Task: estimate the r²SCAN+rVV10 result for cubic strontium phosphide (Sr3P2) [Ia-3, #206] (at 600 K).
Answer: phonon frequency below which 50% of the heat is carried 28 cm-1

Task: estimate the r2SCAN result for AgP2O6 [Cmcm] (at 300 K).
Answer: phonon frequency below which 50% of the heat is carried 103 cm-1 and phonon frequency below which 90% of the heat is carried 380 cm-1

Task: estimate the r²SCAN+U result for quadruple perovskite DyCu3Fe4O12 [Im-3] (at 300 K).
Answer: phonon frequency below which 50% of the heat is carried 102 cm-1 and phonon frequency below which 90% of the heat is carried 360 cm-1

Task: estimate the r²SCAN+rVV10 result for triclinic AuSiF6 [P-1, #2] (at 300 K).
Answer: phonon frequency below which 90% of the heat is carried 314 cm-1

Q: What does r2SCAN give for triclinic Cu2PO4 [P-1, #2] (at 300 K)?
A: The phonon frequency below which 50% of the heat is carried is 78 cm-1.

Task: estimate the r2SCAN result for rhombohedral MgCN2 [R-3m, #166] (at 300 K).
Answer: phonon frequency below which 50% of the heat is carried 170 cm-1 and phonon frequency below which 90% of the heat is carried 280 cm-1

Task: estimate the r²SCAN+rVV10 result for monoclinic PtS2O8 [C2/m, #12] (at 300 K).
Answer: phonon frequency below which 50% of the heat is carried 70 cm-1 and phonon frequency below which 90% of the heat is carried 248 cm-1

Task: estimate the r2SCAN result for trigonal silver copper zinc fluoride (AgCuZnF6) [P-31c, #163] (at 300 K).
Answer: phonon frequency below which 50% of the heat is carried 50 cm-1 and phonon frequency below which 90% of the heat is carried 146 cm-1

Task: estimate the r2SCAN result for filled skutterudite Fe4CeP12 (at 300 K).
Answer: phonon frequency below which 50% of the heat is carried 145 cm-1 and phonon frequency below which 90% of the heat is carried 264 cm-1

Q: What does r²SCAN+rVV10 give for trigonal MgS2O6F2 [P-3, #147] (at 300 K)?
A: The phonon frequency below which 50% of the heat is carried is 63 cm-1 and the phonon frequency below which 90% of the heat is carried is 213 cm-1.

Q: What does r2SCAN give for Cd3Al2Si3O12 [Ia-3d] (at 600 K)?
A: The phonon frequency below which 50% of the heat is carried is 56 cm-1 and the phonon frequency below which 90% of the heat is carried is 311 cm-1.

Task: estimate the r²SCAN+U result for Y3Al3Cr2O12 [Ia-3d] (at 300 K).
Answer: phonon frequency below which 50% of the heat is carried 61 cm-1 and phonon frequency below which 90% of the heat is carried 146 cm-1

Q: What does r2SCAN give for rhombohedral CaZr4P6O24 [R-3, #148] (at 300 K)?
A: The phonon frequency below which 50% of the heat is carried is 60 cm-1 and the phonon frequency below which 90% of the heat is carried is 213 cm-1.

Task: estimate the r²SCAN+U result for Sr2CoNbO6 [Fm-3m] (at 600 K).
Answer: phonon frequency below which 50% of the heat is carried 135 cm-1 and phonon frequency below which 90% of the heat is carried 389 cm-1

Task: estimate the r²SCAN+U result for melilite-type V2CoK2O7 (at 300 K).
Answer: phonon frequency below which 50% of the heat is carried 44 cm-1

Q: What does r2SCAN give for orthorhombic CaB2S4 [Pbcn, #60] (at 300 K)?
A: The phonon frequency below which 50% of the heat is carried is 142 cm-1.

Q: What does r2SCAN give for LuNbO4 [C2/m] (at 600 K)?
A: The phonon frequency below which 50% of the heat is carried is 81 cm-1 and the phonon frequency below which 90% of the heat is carried is 556 cm-1.

Q: What does r2SCAN give for triclinic AgSn4P6O24 [P-1, #2] (at 300 K)?
A: The phonon frequency below which 90% of the heat is carried is 167 cm-1.

Task: estimate the r2SCAN result for sodalite-type Mg4P6N12S (at 600 K).
Answer: phonon frequency below which 50% of the heat is carried 76 cm-1 and phonon frequency below which 90% of the heat is carried 199 cm-1

Task: estimate the r2SCAN result for monoclinic MgH2Se2O8 [P21/c, #14] (at 300 K).
Answer: phonon frequency below which 50% of the heat is carried 52 cm-1

Q: What does r2SCAN give for cubic yttrium gallium oxide (Y3Ga5O12) [Ia-3d, #230] (at 300 K)?
A: The phonon frequency below which 50% of the heat is carried is 53 cm-1 and the phonon frequency below which 90% of the heat is carried is 114 cm-1.

Q: What does r²SCAN+U give for triclinic Y2CoS2O14Te2 [P-1, #2] (at 300 K)?
A: The phonon frequency below which 90% of the heat is carried is 188 cm-1.

Q: What does r2SCAN give for LiH2C5O4 [P-1] (at 300 K)?
A: The phonon frequency below which 90% of the heat is carried is 300 cm-1.

Q: What does r2SCAN give for CaB4O6F2 [P-1] (at 300 K)?
A: The phonon frequency below which 50% of the heat is carried is 93 cm-1.

Q: What does r2SCAN give for NASICON-type SrZr4P6O24 (at 300 K)?
A: The phonon frequency below which 50% of the heat is carried is 76 cm-1 and the phonon frequency below which 90% of the heat is carried is 269 cm-1.

Q: What does r2SCAN give for gunningite (ZnSO4·H2O) (at 300 K)?
A: The phonon frequency below which 90% of the heat is carried is 197 cm-1.

Task: estimate the r²SCAN+U result for tetragonal calcium yttrium molybdenum oxide (CaYMo2O8) [I-4, #82] (at 300 K).
Answer: phonon frequency below which 50% of the heat is carried 56 cm-1 and phonon frequency below which 90% of the heat is carried 217 cm-1

Task: estimate the r2SCAN result for monoclinic CdK2P2O7 [C2/c, #15] (at 300 K).
Answer: phonon frequency below which 90% of the heat is carried 362 cm-1

Q: What does r2SCAN give for cubic Mg4P6N12Se [I-43m, #217] (at 600 K)?
A: The phonon frequency below which 50% of the heat is carried is 69 cm-1 and the phonon frequency below which 90% of the heat is carried is 218 cm-1.

Task: estimate the r2SCAN result for orthorhombic AgKCO3 [Ibca, #73] (at 300 K).
Answer: phonon frequency below which 90% of the heat is carried 128 cm-1

Task: estimate the r²SCAN+rVV10 result for monoclinic PdN2O6 [P21/c, #14] (at 300 K).
Answer: phonon frequency below which 50% of the heat is carried 55 cm-1 and phonon frequency below which 90% of the heat is carried 151 cm-1